According to r2SCAN+rVV10, defect chalcopyrite CdGa₂Se₄ [#82] has a shear elastic modulus of 21 GPa and an E-modulus of 55 GPa.
Experiment gives MgSiO3 (perovskite, Pnma) a shear modulus of 175 GPa (298 K). Experiment gives MgSiO3 (phase not stated) a Young's modulus of 90 GPa (ceramic). At the r2SCAN level, MgSiO₃ [#15] shows a shear elastic modulus of 50 GPa and an E-modulus of 130 GPa.